Simulation summary

ωB97M-V/SMD//B3LYP-D4 with no outer waters predicts that Sn(C2H4NO2)(OH)5²⁻ (aq) (octahedral, singlet, ligand bound by 1 amine N; ligand, in any protonation state: glycinate) has a Sn–N(amine) Wiberg bond index of 0.32, a smallest Wiberg bond order among the Sn–OH bonds of 0.51 and a maximum Sn–OH Wiberg bond index of 0.54.